Computed values

Compound & Symmetry & Case & Theory & Remark & Result \\
\hline
Zn6MgSe7 & R3m & neutral H interstitial (H_i), 42-atom cell & vdW-DF2 & doubtful: the moment doesn't fit the electron count, so bands are partly filled on this k-mesh & net μ_spin per cell 0.688 μB; maximum site-projected spin moment 0.086 μB \\
SrSi2-type BaSi2 & - & substitutional Nb impurity at the Si site (Nb_Si), 1 in 16 & GGA-PBEsol & - & net μ_spin per cell 3.001 μB; maximum site-projected spin moment 1.380 μB \\
TiHf3S7Se & Cm & neutral S vacancy (V_S) (site 6 of 7), 36-atom cell & r²SCAN+rVV10 & - & net μ_spin per cell 2 μB; maximum site-projected spin moment 0.593 μB \\
Hg7Se2Te5 & P1 & substitutional vanadium impurity at the Hg site (site 5 of 7), 1 in 14 & r²SCAN & doubtful: the moment doesn't fit the electron count, so bands are partly filled on this k-mesh & net μ_spin per cell 2.889 μB; maximum site-projected spin moment 2.418 μB \\
PbCoRuO6 & P312 & neutral He interstitial (He_i), 27-atom cell & HISS & - & net μ_spin per cell 5.003 μB; maximum site-projected spin moment 1.337 μB \\
RuLaBa2O6 & R-3 & substitutional Br impurity at the O site (Br_O), 1 in 18 & r²SCAN & not the ground state & net μ_spin per cell 8 μB; maximum site-projected spin moment 1.739 μB \\
Tl6SBr4 & P4/mnc & Pb substituting for Tl (site 1 of 2), 1 in 24 & GGA-PBEsol & doubtful & net μ_spin per cell 0.464 μB; maximum site-projected spin moment 0.033 μB \\
CrSeBr & P3m1 & neutral Cr vacancy (V_Cr), 27-atom cell & LDA & doubtful & net μ_spin per cell 21 μB; maximum site-projected spin moment 3.344 μB \\
AgAuF6 & P312 & neutral Cu interstitial (Cu_i), 24-atom cell & TASK & - & net μ_spin per cell 1 μB; maximum site-projected spin moment 0.626 μB \\
Al2Co2Ti & I4/mmm & substitutional Hf impurity at the Ti site (Hf_Ti), 1 in 5 & GGA-PBEsol & - & net μ_spin per cell 12.86 μB; maximum site-projected spin moment 1.334 μB \\
In6Te2Se3S & P3m1 & Sn substituting for In (site 6 of 6), 1 in 18 & PBEsol+D3 & doubtful & net μ_spin per cell 0.334 μB; maximum site-projected spin moment 0.062 μB \\
V2TiBaO8 & C2/m & substitutional As impurity at the O site (As_O) (site 1 of 3), 1 in 32 & r²SCAN+rVV10 & - & net μ_spin per cell 0.999 μB; maximum site-projected spin moment 0.185 μB \\
RuYKH6 & F-43m & substitutional Sr impurity at the K site (Sr_K), 1 in 8 & r²SCAN & doubtful: the moment doesn't fit the electron count, so bands are partly filled on this k-mesh & net μ_spin per cell 0.778 μB; maximum site-projected spin moment 0.041 μB \\
Al5P2As2Sb & Cm & Sn substituting for Al (next to 1 As and 3 P), 1 in 15 & HSEsol & doubtful & net μ_spin per cell 1 μB \\
tetragonal TiSrO3 & I4/mcm & substitutional Li impurity at the Ti site (Li_Ti), 1 in 8 & r²SCAN+rVV10 & doubtful: the moment doesn't fit the electron count, so bands are partly filled on this k-mesh & net μ_spin per cell 2.836 μB; maximum site-projected spin moment 0.291 μB \\
ReGe5N6O3 & P1 & middle pair & r²SCAN+rVV10 & - & net μ_spin per cell 2 μB; maximum site-projected spin moment 0.446 μB \\
Mo2Zn3O9 & P21/m & substitutional As impurity at the Mo site (As_Mo) (site 2 of 2), 1 in 4 & AM05 & - & net μ_spin per cell 0.924 μB; maximum site-projected spin moment 0.139 μB \\
Ba3SiO5 & I4/mcm & Cu substituting for Si, 1 in 4 & AM05+U & - & net μ_spin per cell 3.002 μB; maximum site-projected spin moment 0.905 μB \\
tetragonal WO3 & P4/nmm & substitutional vanadium impurity at the W site, 1 in 8 & GGA-PBEsol & doubtful: the moment doesn't fit the electron count, so bands are partly filled on this k-mesh & net μ_spin per cell 0.780 μB; maximum site-projected spin moment 0.069 μB \\
chalcopyrite InAgSe2 & - & substitutional Ti impurity at the In site (Ti_In), 1 in 8 & TM & - & net μ_spin per cell 0.926 μB; maximum site-projected spin moment 0.735 μB \\
Ti2Si5C7 & R3m & substitutional P impurity at the Si site (P_Si) (site 2 of 5), 20% P & GGA-PBEsol & doubtful: the moment doesn't fit the electron count, so bands are partly filled on this k-mesh & net μ_spin per cell 0.690 μB; maximum site-projected spin moment 0.277 μB \\
calcium tin oxide (CaSnO$_3$) & R$\bar{3}$, rhombohedral & rhenium substitutional on tin, 1 of 8 replaced & GGA-PBEsol & - & net μ_spin per cell 3 μB; maximum site-projected spin moment 1.578 μB \\
BiLuO3 & Pnma & substitutional Ti impurity at the Bi site (Ti_Bi), 12.5% Ti & r²SCAN+D3(BJ)-ATM & - & net μ_spin per cell 1 μB; maximum site-projected spin moment 0.153 μB \\
YK3Cl6 & R-3 & neutral Cl interstitial (Cl_i), 30-atom cell & MS-B86bl & - & net μ_spin per cell 1 μB; maximum site-projected spin moment 0.374 μB \\
SnTl2SrCl6 & R3 & substitutional Cd impurity at the Tl site (Cd_Tl) (site 2 of 2), 1 in 8 & GGA-PBEsol & - & net μ_spin per cell 1 μB; maximum site-projected spin moment 0.419 μB \\
TaS2 & R-3m & Mn substituting for Ta, 1 in 8 & TM & doubtful & net μ_spin per cell 4.117 μB \\
CoC6N6H8O2 & C2/m & neutral N vacancy (V_N) (next to 1 C), 46-atom cell & r²SCAN & - & net μ_spin per cell 5 μB; maximum site-projected spin moment 2.663 μB \\
CdI2-type NiO2 & - & substitutional Ru impurity at the Ni site (Ru_Ni), 1 in 9 & TASK & - & net μ_spin per cell 2 μB; maximum site-projected spin moment 1.791 μB \\
TiZr2Pb3O9 & P3m1 & neutral Zr vacancy (V_Zr) (site 2 of 2), 30-atom cell & r²SCAN & doubtful: the moment doesn't fit the electron count, so bands are partly filled on this k-mesh & net μ_spin per cell 3.44 μB; maximum site-projected spin moment 0.977 μB \\
Al3GaIn2N6 & Pm & neutral N interstitial (N_i), 24-atom cell & BEEF-vdW & - & net μ_spin per cell 1 μB; maximum site-projected spin moment 0.463 μB \\
2H epsilon-GaSe & - & substitutional Au impurity at the Se site (Au_Se) (site 2 of 2), 1 in 16 & rVV10 & doubtful: the moment doesn't fit the electron count, so bands are partly filled on this k-mesh & net μ_spin per cell 0.883 μB; maximum site-projected spin moment 0.097 μB \\
FeK2C4O4 & Fddd & neutral K vacancy (V_K), 44-atom cell & GGA-PBEsol & - & net μ_spin per cell 1 μB; maximum site-projected spin moment 0.232 μB \\